Computed values

With DFT (r2SCAN), we obtain for V₂CrRu (Fm3̄m, cubic) an atomic volume of 13.1 A^3/atom.